DFT results

| Formula | Symmetry | Case | Method | Local magnetic moment on Cu [μ_B] | Relaxation volume [Å3] | Minimum Cu-Ti distance [Å] | Minimum Cu-Si distance [Å] |
|---|---|---|---|---|---|---|---|
| pentatitanium trisilicide (Ti<sub>5</sub>Si<sub>3</sub>) | P6<sub>3</sub>/mcm | Cu<sub>Si</sub> center | r2SCAN | 0.0 | -0.1 | 2.57 | 2.99 |